DFT results

With non-SCC DFTB (tight binding), we obtain for the (100) face of Si2CN4 (Aea2) (5.5 Å slab) a surface energy of 0.7 J/m2. With LDA, we obtain for the (110) surface of Pt2AgZn (P4/mmm) (8.1 Å film) (remark: doubtful: it includes the strain energy of another functional's geometry) a surface energy of 1.9 J/m2. Calculations on the (11-20) face of CoFe (P-6m2) (8.6 Å slab) with SevenNet-0 (machine-learned potential) yield a surface energy of 2.7 J/m2. With PBEsol, we obtain for the (001) surface of B20 NiSi (P213) (4.5 Å film) a surface energy of 1.2 J/m2. With LDA, we obtain for the (11-20) face of δ-WN (10.0 Å slab) a surface energy of 2.3 J/m2. Calculations on the (0001) surface of Ag (R-3m) (4.9 Å film) with EAM (force field) yield a surface energy of 0.9 J/m2. Experimentally, Ag (phase not stated) has a mean surface energy of 1.12 J/m² (at melting point). With LDA, we obtain for the (110) face of ZrAlC2 (P4/mmm) (9.1 Å slab) a surface energy of 1.4 J/m2. With SevenNet-0 (machine-learned potential), we obtain for the (0001) face of Co2Ni (P-3m1) (12.0 Å slab) a surface energy of 1.9 J/m2. Calculations on the (010) face of HfTaSi (Amm2) (5.3 Å slab) with PET-MAD-S 1.6 (machine-learned potential) yield a surface energy of 2.3 J/m2. Calculations on the (001) face of rock salt ScN (Fm-3m) (18.0 Å slab) with PBEsol (remark: doubtful: it includes the strain energy of another functional's geometry) yield a surface energy of 1.4 J/m2. Calculations on the (11-20) face of CoAg (P-6m2) (5.3 Å slab) with LDA yield a surface energy of 1.5 J/m2. Calculations on the (010) surface of Ni2Ge (Pnma) (7.6 Å film) with r²SCAN (remark: doubtful: it includes the strain energy of another functional's geometry) yield a surface energy of 1.7 J/m2. With PBE, we obtain for the (001) face of Ta2NbSi6 (C222) (6.6 Å slab) (remark: doubtful: it includes the strain energy of another functional's geometry) a surface energy of 2.4 J/m2. With WC, we obtain for the (110) face of rock salt LiH (14.2 Å slab) (remark: doubtful: it includes the strain energy of another functional's geometry) a surface energy of 0.8 J/m2. Calculations on the (100) surface of Pd5Cu2 (C2/m) (16.4 Å film) with MEAM (force field) yield a surface energy of 1.3 J/m2. Calculations on the (110) face of NbZrCN (P4/mmm) (6.7 Å slab) with LDA (remark: doubtful: it includes the strain energy of another functional's geometry) yield a surface energy of 1.8 J/m2.